Calculated properties

crystal & symmetry & theory & cell volume per atom [Å³ per atom] \\
\hline
Pt$_{4}$Ru$_{4}$Mo$_{4}$W$_{3}$Ta & Immm & SevenNet-0 (machine-learned potential) & 15.5 \\
Al$_{3}$GaP$_{2}$As$_{2}$ & Amm2 & GFN1-xTB (tight binding) & 21.8 \\
Pb$_{4}$MgS$_{4}$Se & Imm2 & LDA & 24.5 \\
CsNaTe & P4/nmm & r²SCAN & 40.7 \\
Ag4In2SbAsSe8 & Cm & PET-MAD-S 1.6 (machine-learned potential) & 27.9 \\
Ti$_{5}$Si & Cmmm & r²SCAN & 16.1 \\
InCu$_{2}$Pt$_{3}$ & Cmmm & r²SCAN & 14.7 \\
Sc2PBi & R-3m & r2SCAN+SOC & 22.5 \\